Computed values

PBEsol run on In3PAsSb (space group No. 8) finished: energy of formation = -0.14 eV per atom
SevenNet-l3i5+D3(BJ) (machine-learned potential) run on InAlAs2 (space group No. 31) finished: volume = 25.6 Å³ per atom
PBE+D3(BJ) run on ZnSnN2 (space group R3m) finished: density = 6.413 g/cm³, mean distance to the nearest neighbour = 2.048 Å, lattice constant a = 3.399 Å, lattice constant c = 16.47 Å, mean distance from the Sn site to its first shell of neighbours = 2.027 Å
PBE run on YbNbO4 (ytterbium orthoniobate) (space group No. 65) finished: mean electron mass = 0.91 electron masses
rigid-ion Morse (force field) run on Ba2ZrTiO6 (space group No. 225) finished: lowest optical phonon at the zone centre (negative if imaginary) = 121.1 cm⁻¹
rSCAN run on rhombohedral cesium trichlorogermanate finished: calculated band gap = 2.19 eV
r2SCAN run on CaTiMoO6 (space group No. 149), [0001] axis strained uniaxially by -2% finished: mean transverse strain = 0.331 %
r2SCAN run on ZrV2SSe5 (space group No. 156), ε_biax = -2.4% in the (0001) plane finished: density of states within about 0.2 eV of the Fermi level = 0.393 states/eV per atom, spin polarisation near the Fermi level = 62.52 %, largest spin moment on one atom = 1.302 μB